MgZnSSe (space group P2/m), at 6 GPa | GGA-PBEsol | density of states N(E) averaged over approximately EF ± 0.2 eV: 0.163 states/eV per atom
CGe₃Si₂ (space group P3m1, trigonal), strained +4.5% in shear between [112̄0] and [0001] | MS1 | density of states N(E) averaged over approximately EF ± 0.2 eV: 0.080 states/eV per atom
L11 CuPt (space group R3̄m, rhombohedral), +0.8% (101̄0) biaxial strain | r²SCAN | density of states N(E) averaged over approximately EF ± 0.2 eV: 0.390 states/eV per atom | mean carrier speed at the Fermi energy: 8.036 10⁵ m/s | strain energy: 1.799 meV/atom | ⟨σ∥⟩ (tension positive): 2.736 GPa
intermetallic CaZnGa₃ (space group I4̄m2, tetragonal) | GGA-PBEsol | density of states N(E) averaged over approximately EF ± 0.2 eV: 0.199 states/eV per atom | GH: 39.09 GPa | aggregate Young's modulus Y (VRH): 97.31 GPa | C11: 103.3 GPa | C12: 38.64 GPa | C13: 36.66 GPa
intermetallic Ta₄FeCu₃ (space group Pmmm, orthorhombic) | LDA+SOC | density of states N(E) averaged over approximately EF ± 0.2 eV: 0.771 states/eV per atom | max. atomic spin moment ms: 0.679 μ_B | highest atom-resolved orbital moment mL in absolute value: 0.025 μ_B
lithium iridium copper oxide (LiIr₂CuO₆) (space group R3, rhombohedral), keeping the LiIr₂AgO₆ lattice | LDA | density of states N(E) averaged over approximately EF ± 0.2 eV: 0.675 states/eV per atom
intermetallic Sr₂In₆Pb (space group P3̄m1, trigonal) | r²SCAN | density of states N(E) averaged over approximately EF ± 0.2 eV: 0.438 states/eV per atom
1T-niobium disulfide (space group P3̄m1, trigonal), under 2 GPa | rVV10 | density of states N(E) averaged over approximately EF ± 0.2 eV: 0.622 states/eV per atom | mean carrier speed at the Fermi energy: 4.318 10⁵ m/s
BCTaW₂ (space group Pmc2₁, orthorhombic) | LDA | density of states N(E) averaged over approximately EF ± 0.2 eV: 0.486 states/eV per atom
indium aluminum selenide (InAlSe₂) (space group P4/mmm, tetragonal), keeping the InSbSe₂ lattice | GGA-PBEsol | density of states N(E) averaged over approximately EF ± 0.2 eV: 0.514 states/eV per atom | mean carrier speed at the Fermi energy: 7.422 10⁵ m/s
Hf₂Se₄Te₂Zr (space group Cm, monoclinic), under 6 GPa | LDA | density of states N(E) averaged over approximately EF ± 0.2 eV: 0.238 states/eV per atom
AlCo₂Cu₂Ti₂Zn (space group P4̄m2, tetragonal), keeping the Ti₂Ir₂Co₂ZnAl lattice | MS0 | density of states N(E) averaged over approximately EF ± 0.2 eV: 0.893 states/eV per atom